LAK gives SrLiSn in No. 194 a theoretical energy gap of 0.00 eV. HSE06@PBE predicts that KTlCl₂ in No. 164 has a theoretical energy gap of 4.58 eV.